DFT results

[rev-vdW-DF2] Co(CO) on Co/Si-terminated CoSi(100) with 13.7 preadsorbed Si atoms per nm², slab area 1.17 × 10⁻¹⁴ cm² per cell (remark: this method missed its lab check on clean surfaces): formation energy referenced to solid Co and gas-phase CH4, H2O and H2 = 0.68 eV, E_ads − E_ads(clean surface), positive if weaker = -1.02 eV
[DFT-HSE06] diamond cubic silicon [Fd-3m], Ge in an interstitial position, total spin moment of 1 μB in the +1 charge state and 0 μB in the 0 charge state, with a metastable structure in the +1 charge state (remark: one charge is never the lowest (negative U); such energies were too low in their lab check): vertical PL energy, conduction band electron captured by the defect at q = +1 = 0.50 eV, vertical optical transition energy for electron ionization at q = 0 = 1.09 eV, Franck-Condon photoionization energy for hole release from charge +1 = 0.64 eV
[DFT-r2SCAN] orthorhombic dimolybdenum carbide [Pbcn], solute Ni atoms, rich limits from the elemental reference phases or the onset of spontaneous vacancy formation, neglecting secondary compound phases (remark: not checked against measurements): equilibrium activation energy for diffusion by the interstitial mechanism, relative to its most stable site (Mo-rich limit) = 3.44 eV, equilibrium activation energy for diffusion by the interstitial mechanism, relative to its most stable site (C-rich limit) = 3.69 eV
[HSE06 on r²SCAN+rVV10 geometries] C-doped m-Hf0.5Zr0.5O2 (P21/c), 12.5 cat% C, cell and ions relaxed to zero stress, single Hf14Zr14C4O64 SQS cell (remark: not checked against measurements): ΔE relative to the polar Pca2_1 phase = -61.3 meV per formula unit
[binary-encounter-Bethe (BEB) theory on Hartree-Fock orbitals with an ωB97M-V threshold] gaseous HiPr-amd, name: N,N'-diisopropylacetamidine (remark: not checked against measurements): electron energy at the ionization cross section maximum = 77 eV
[r²SCAN-D4/SMD//B3LYP-D4] Si-Si bond oxidation by Br2 in water (silicon cluster model Si(SiH3)F2-SiH3), +3 explicit H2O, 1 M etchant, 1-step oxidation (remark: this method missed its lab check): Gibbs free energy barrier at 25 °C (largest rise from the reactants or any preceding minimum) = 63.5 kJ mol⁻¹, log10 of the reaction rate per bond in 1/s from the Eyring equation at 25 °C with 1 M etchant = 1.7
[scalar-relativistic r²SCAN] isolated neutral C–Cu atom pair, vs. Ecm, classical scattering on the repulsive part of V(r), lowest state found (remark: not checked against measurements): momentum transfer cross-section σmt at a collision energy of 100 eV = 1.86 Å², momentum transfer cross-section σmt at a collision energy of 300 eV = 1.08 Å², momentum transfer cross-section σmt at a collision energy of 1000 eV = 0.519 Å², momentum transfer cross-section σmt at a collision energy of 3000 eV = 0.214 Å²
[PBEsol ΔSCF on r²SCAN geometries] 4H-silicon carbide [P63mc], complex of H in an interstitial position and a substitutional Mg impurity at the Si site, 4H polytype, charge -1, on the Si site with 4 C at 1.88 to 1.89 Å, atom: Mg with 1 H at 1.73 Å and 4 C at 2.00 to 2.55 Å, part of the defect (remark: such values missed their lab check, which had only other elements; the frozen core may make Mg's shifts 10 to 20% too large): Mg 2p core-level shift with respect to Mg_Si in the -2 charge state = 1.03 eV
[RPBE//rev-vdW-DF2] elementary step Rh(C2H4)2* → Rh(C2H4)* + C2H4* on RhAl(110) with mixed Al/Rh termination (remark: this method puts whole depositions too far uphill): surface reaction energy ΔE, each adsorbate in its own cell = -0.02 eV
[scalar-relativistic PBE0] an isolated pair of neutral Sc and Ga atoms, lowest electronic state found, classical scattering by the repulsive part of the potential, by centre-of-mass energy (remark: not checked against measurements): momentum transfer cross-section σmt at a collision energy of 100 eV = 3.65 Å², momentum transfer cross-section σmt at a collision energy of 300 eV = 2.13 Å², momentum transfer cross-section σmt at a collision energy of 1000 eV = 1.07 Å², momentum transfer cross-section σmt at a collision energy of 3000 eV = 0.544 Å²
[DFT-r2SCAN] defect complex of Mg_Zn and H near the interface of amorphous HfO2 on amorphous InGaZn4O7, 2.3 Å into the a-InGaZn4O7 from interface 1 (remark: one site in one model; not checked against measurements): H binding energy with EF at the valence band edge of a-InGaZn4O7 (free-atom reference, positive = bound) = 4.60 eV, binding energy Eb referenced to an isolated H atom, positive for a bound state, for the Fermi level at the middle of the amorphous InGaZn4O7 band gap = 3.94 eV, hydrogen binding energy (positive when bound, relative to the free atom) for EF at the bottom of the conduction band of amorphous InGaZn4O7 = 3.28 eV
[DFT-r2SCAN] zincblende aluminum phosphide, Si in an interstitial position, charge state +2 (remark: rough, as an atom is too loosely held to be harmonic): Si–Al bond-stretching stiffness for each of the 4 Al atoms closest to Si = 4.7 eV/Å², Si–P bond-stretching stiffness for each of the 6 P atoms closest to Si = 0.3 eV/Å²
[r²SCAN+rVV10] non-crystalline HfO2 with 6.7 surface OH groups per square nanometer, tetrakis(tert-butoxo)hafnium adsorbed on a full inhibitor layer of trimethoxy(propyl)silane (bound by Si(nPr)(OMe)3 + H* → SiC5H13O2* + CH4O; 2.5 per nm²), less one molecule per cell,, 1.19 nm² of surface per supercell (remark: not checked against measurements; crowded by its periodic images; one patch of a glass that a learned potential made): energy change on adsorption of the intact molecule (negative if bound) = -1.15 eV
[scalar-relativistic Hartree-Fock] an isolated pair of neutral I and Ir atoms, lowest electronic state found, spin-unrestricted (remark: unlike r2SCAN's): N↑ − N↓ at 1.2 Å separation = 0.00
[LAK on r²SCAN geometries] Ge (Fd-3m) with Ga on 1.56% of the Ge sites (6.8×10²⁰ cm⁻³), periodic array of neutral dopants, at the undoped r2SCAN lattice, no spin-orbit coupling, conduction band edge taken at L (remark: not checked against measurements): shift of the valence band maximum on doping, referenced to the host atomic cores = 0.093 eV, unfolded spectral weight of the valence band maximum = 98 %, Ga character of the VBM = 2.4 %, dopant-induced CB edge shift (host-core reference) = 0.059 eV, spectral weight retained by the conduction band edge = 98 %, Ga share of the CB edge = 0.7 %
[DFT (LDA)] polar orthorhombic (Pca21) ZrO2 with Al on 3.12% of the cation sites, Sc on 3.12% of the cation sites and compensating vacancies on 1.56% of the O sites, stress-free, one quasi-random Zr30AlScO63 cell, single domain, axis 1 the long one and 3 along the polarization as counted from fluorite (remark: not checked against measurements): elastic constant C11 = 369 GPa, elastic constant C22 = 389 GPa, elastic constant C33 = 384 GPa, elastic constant C23 = 135 GPa, elastic constant C13 = 124 GPa, elastic constant C12 = 158 GPa